Computed values

r2SCAN+D3(BJ) run on orthorhombic B₇InP₈ (No. 25), 1.5 GPa finished: cell volume per atom = 16.4 Å³/atom